First-principles data

Compound	System	Functional	Remark	Passivation energy referenced to molecular N$_{2}$ (negative = exothermic, E$_{F}$ at mid-gap of GaN) [eV]	ΔE$_{pass}$ for NH$_{3}$ → 3/2 H$_{2}$ passivation (exothermic < 0), E$_{F}$ at midgap of GaN [eV]
oxygen vacancy with an added nitrogen atom near the interface of Al$_{2}$O$_{3}$ deposited on GaN(0001)	1.1 Å into the amorphous Al2O3 from interface 2, the N face, (000-1), of GaN against Al2O3	HISS	one site in one model; the defect moves or rebonds away from this site; not checked against measurements	-1.39	-0.17